DFT results

| crystal | space group | case | expt. | theory | result |
|---|---|---|---|---|---|
| t-ZrO2 | - | (001)-plane biaxial strain: -1.2% | unstrained ZrO2 (tetragonal, P42/nmc): a = 5.11 Å (face-centred fluorite-type cell), density = 6.1 g/cm³ (theoretical density) | DFT (PBEsol) | lattice constant a 3.544 Å; lattice constant c 5.205 Å; density 6.261 g/cm³; mean distance to the nearest neighbour 2.065 Å; shortest distance from Zr to its first shell of neighbours 2.065 Å; longest distance from Zr to its first shell of neighbours 2.065 Å |
| MnFeCo3Ni3 | P-4m2 | +2.4% biaxial strain in the (001) plane | - | DFT (PBEsol) | lattice constant a 3.595 Å; lattice constant c 6.677 Å; density 8.920 g/cm³; mean distance to the nearest neighbour 2.439 Å; shortest distance from Ni to its first shell of neighbours 2.446 Å; longest distance from Ni to its first shell of neighbours 2.543 Å |
| CoNiCu2 | Pmm2, no. 25 | uniaxial strain ε = +1.5% along [001] | - | DFT (PBE) | lattice constant a 2.479 Å; lattice constant b 4.211 Å; lattice constant c 4.428 Å; density 8.792 g/cm³; mean distance to the nearest neighbour 2.479 Å; shortest distance from Co to its first shell of neighbours 2.479 Å |
| Li16Hf6Fe7 | Fm-3m, no. 225 | - | - | DFT (PBE) | lattice constant a 12.10 Å |
| FeCoPtNi | Pmmm, no. 47 | (010)-plane biaxial strain: -1.6% | - | DFT (PBEsol) | lattice constant a 3.526 Å; lattice constant b 3.676 Å; lattice constant c 3.626 Å; density 13.02 g/cm³; mean distance to the nearest neighbour 2.529 Å; shortest distance from Co to its first shell of neighbours 2.529 Å |
| Sn2Ge2STe3 | Cm | +2% biaxial strain in the (010) plane | - | DFT (PBE) | lattice constant a 7.849 Å; lattice constant b 4.235 Å; lattice constant c 14.57 Å; density 5.588 g/cm³; mean distance to the nearest neighbour 2.831 Å; shortest distance from Sn to its first shell of neighbours 2.774 Å |
| Gd2Ag2In | P4/mbm | - | - | PBE+U | lattice constant a 7.902 Å; lattice constant c 4.010 Å |
| InGa3Al2N6 | Pm, no. 6 | uniaxial strain ε = -1% along [010] | - | DFT (r2SCAN) | lattice constant a 5.586 Å; lattice constant b 3.175 Å; lattice constant c 7.895 Å; density 5.479 g/cm³; mean distance to the nearest neighbour 1.921 Å; shortest distance from Al to its first shell of neighbours 1.883 Å |
| tetragonal SrC2 | I4/mmm, no. 139 | - | a = 4.12, c = 6.69 Å (C11), density = 3.19 g/cm³ (pycnometry) | DFT (PBEsol) | lattice constant a 4.056 Å; lattice constant c 6.753 Å; density 3.337 g/cm³; mean distance to the nearest neighbour 1.757 Å |
| TiMo2ReS8 | P3m1 | - | - | PBE+D3(BJ) | lattice constant a 3.195 Å; lattice constant c 23.64 Å; density 5.422 g/cm³; mean distance to the nearest neighbour 2.399 Å; shortest distance from Re to its first shell of neighbours 2.383 Å; longest distance from Re to its first shell of neighbours 2.393 Å |
| GeSi2C2 | R3m, no. 160 | (0001)-plane biaxial strain: -0.8% | - | DFT (PBEsol) | lattice constant a 3.181 Å; lattice constant c 41.79 Å; density 4.158 g/cm³; mean distance to the nearest neighbour 1.954 Å; shortest distance from Si to its first shell of neighbours 1.874 Å; longest distance from Si to its first shell of neighbours 2.358 Å |
| SnGe7 | R3, no. 146 | (0001)-plane biaxial strain: +3.6% | - | DFT (PBE) | lattice constant a 10.65 Å; lattice constant c 5.894 Å; density 5.400 g/cm³; mean distance to the nearest neighbour 2.559 Å; shortest distance from Ge to its first shell of neighbours 2.506 Å; longest distance from Ge to its first shell of neighbours 2.816 Å |
| WTiSSe3 | P3m1, no. 156 | (0001)-plane biaxial strain: -3% | - | PBE+D3(BJ) | lattice constant a 3.215 Å; lattice constant c 12.62 Å; density 7.359 g/cm³; mean distance to the nearest neighbour 2.482 Å; shortest distance from Se to its first shell of neighbours 2.511 Å; longest distance from Se to its first shell of neighbours 2.533 Å |
| Mg3NCl3 | Pm-3m, no. 221 | - | - | DFT (PBEsol) | lattice constant a 4.871 Å; density 2.776 g/cm³; mean distance to the nearest neighbour 2.436 Å |
| WMo6CrN8 | Pm, no. 6 | (001)-plane biaxial strain: -2% | - | DFT (LDA) | lattice constant a 4.751 Å; lattice constant b 2.743 Å; lattice constant c 11.30 Å; density 10.41 g/cm³; mean distance to the nearest neighbour 2.091 Å; shortest distance from N to its first shell of neighbours 2.034 Å |
| Mg4SSe3 | Pm | -1.2% uniaxial strain along [001] | - | DFT (PBEsol) | lattice constant a 6.710 Å; lattice constant b 4.191 Å; lattice constant c 7.140 Å; density 3.028 g/cm³; mean distance to the nearest neighbour 2.506 Å; shortest distance from Se to its first shell of neighbours 2.548 Å |